the gas-phase dissociative ionization e⁻ + CH2CHO → CH2=C=O⁺ + H + 2 e⁻, parent molecule: vinoxy radical; CCSD(T)//ωB97X-D3(BJ) (remark: not checked against measurements); thermochemical threshold energy at 0 K: 11.08 eV
dissociative electron attachment to gas-phase Zn(NCO) giving NCO⁻ and Zn; r²SCAN-D4//ωB97X-D3(BJ) (remark: not checked against measurements); thermochemical threshold energy at 0 K: -1.31 eV
gas-phase DEA reaction ZnI2 + e⁻ → ZnI + I⁻; r²SCAN-D4//ωB97X-D3(BJ) (remark: not checked against measurements); thermochemical threshold energy at 0 K: 0.17 eV
gas-phase dissociative electron attachment e⁻ + SnHMe → SnMe + H⁻; PBE0-D3(BJ)//ωB97X-D3(BJ) (remark: not checked against measurements); thermochemical threshold energy at 0 K: 1.91 eV
gas-phase dissociative electron attachment e⁻ + n-C6H14 → CH3CH2CHCH2CH2CH3⁻ + H, parent molecule: hexane; ωB97M-V//ωB97X-D3(BJ) (remark: not checked against measurements); thermochemical threshold energy at 0 K: 4.19 eV
reaction WBr5(g) + e⁻ → WBr4⁺(g) + Br(g) + 2e⁻; r²SCAN-D4//ωB97X-D3(BJ) (remark: not checked against measurements); thermochemical threshold energy at 0 K: 9.86 eV
the gas-phase dissociative electron attachment e⁻ + Si(iBu)Cl2 → Si(iBu)Cl + Cl⁻; r²SCAN-D4//ωB97X-D3(BJ) (remark: not checked against measurements); thermochemical threshold energy at 0 K: 0.15 eV
gas-phase dissociative electron attachment e⁻ + Hf(NH2)3(NMe2) → Hf(NH2)2(NMe2) + NH2⁻; PBE0-D3(BJ)//ωB97X-D3(BJ) (remark: not checked against measurements); thermochemical threshold energy at 0 K: 3.86 eV
capture of a free electron by vapor-phase NH2OH with dissociation to NH2⁻ + OH, parent molecule: hydroxylamine; r²SCAN-D4//ωB97X-D3(BJ) (remark: not checked against measurements); thermochemical threshold energy at 0 K: 1.90 eV
the gas-phase dissociative electron attachment e⁻ + SnCl3(OSiH3) → SnCl2(OSiH3) + Cl⁻; ωB97M-V//ωB97X-D3(BJ) (remark: not checked against measurements); thermochemical threshold energy at 0 K: 0.02 eV
gas-phase dissociative electron attachment e⁻ + GeCl(OEt) → GeCl⁻ + OEt; CCSD(T)//ωB97X-D3(BJ) (remark: not checked against measurements; a structure keeps a stray imaginary mode); thermochemical threshold energy at 0 K: 2.72 eV
gas-phase dissociative ionization e⁻ + Rh(EtCp)(CO)2 → Rh(EtCp)(CO)⁺ + CO + 2 e⁻; PBE0-D3(BJ)//ωB97X-D3(BJ) (remark: not checked against measurements); thermochemical threshold energy at 0 K: 8.96 eV
gas-phase dissociative electron attachment e⁻ + HfCl3(OPh) → HfCl3⁻ + OPh; B2GP-PLYP-D3(BJ)//ωB97X-D3(BJ) (remark: not checked against measurements; spin-contaminated); thermochemical threshold energy at 0 K: 3.56 eV
gas-phase DEA reaction CoF(CO)3 + e⁻ → Co(CO)3 + F⁻; PBE0-D3(BJ)//ωB97X-D3(BJ) (remark: not checked against measurements; a ground state's spin is unsure); thermochemical threshold energy at 0 K: 0.89 eV
the gas-phase ion-pair formation e⁻ + Ta(iPr)F4 → Ta(iPr)F3⁺ (rearranged) + F⁻ + e⁻; ωB97M-V//ωB97X-D3(BJ) (remark: not checked against measurements); thermochemical threshold energy at 0 K: 9.39 eV
gas-phase ion-pair formation e⁻ + Rh(allyl)(CO)2 → Rh(CO)2⁻ + allyl⁺ + e⁻; ωB97M-V//ωB97X-D3(BJ) (remark: not checked against measurements); thermochemical threshold energy at 0 K: 9.45 eV